Simulation summary

According to HSE06 hybrid DFT, C on O's site next to S on O's site in monoclinic HfO2 [P21/c] (remark: the host may rearrange around C_O–S_O(+8); C_O–S_O(+8) may not be converged; the host may rearrange around C_O(+6); C_O(+6) may not be converged; S_O(+8) may not be converged; a level of C_O–S_O may be missing) has a binding energy for Fermi level at the host's own trapped hole's level (positive = bound) of -6.20 eV.